First-principles data

crystal  space group  case  measured  theory  result
NiFe  No. 123  +6.75% [001]/[110] shear strain  unstrained Fe0.5Ni0.5 (alloy, Fm-3m): saturation moment per atom = 1.56 μB (single crystal, 300 K, disordered, volume magnetization)  r2SCAN  magnetization M 1.7 Bohr magnetons per atom
hexagonal CuSe  -  -1% [0001] uniaxial strain  -  PBEsol  calculated band gap E_g 0.0 eV